Compound; Space group; Case; Method; Result
orthorhombic Ca2Pd3(110) surface; Cmce; 7.0 Å film; HSE06; workfunction 3.51 eV
monoclinic CdNa2S3SeSi; Cm; -; HSE06; formation energy referenced to the I-42m phases of Na2CdSiSe4 and Na2CdSiS4 1.892 meV per atom
orthorhombic HfNTi2(100) surface; Cmmm; 11.4 Å film; r²SCAN+SOC; calculated energy gap 0.00 eV
La2CuZn4Al3; P-4m2; neutral Zn vacancy (site 2 of 3), 30-atom cell; BLYP; D(E) averaged from about 0.4 eV below to about 0.4 eV above EF 0.567 states/eV per atom
orthorhombic ordered PbS0.4Se0.6(010) surface; Immm; 12.1 Å film; LDA; VBM depth below vacuum 4.66 eV
L12 Pt3Ti(311) surface; Pm-3m; 5.9 Å film; r²SCAN; γ_surf 2.30 J/m²
cubic AlBa2BiO6; Fm-3m; -; BLYP+D3(BJ); ΔEf -2.54 eV/atom
post-perovskite NaZnF3; Cmcm; neutral Zn-on-Na antisite, 30-atom cell; HSE06; "calculated widest gap in the density of states around EF 4.565 eV; calculated highest occupied to lowest unoccupied eigenvalue gap 0.480 eV; cell spin magnetic moment 1 μ_B; largest atomic spin magnetic moment 0.392 μ_B"